First-principles data

tetragonal TaHfSc2O (space group P4/mmm)
functional: r2SCAN
remark: doubtful
cell parameter along the c axis: 4.533 Å

SrMgAgSn2 (space group I-4m2)
functional: SevenNet-l3i5 (machine-learned potential)
volume: 27.2 Å³ per atom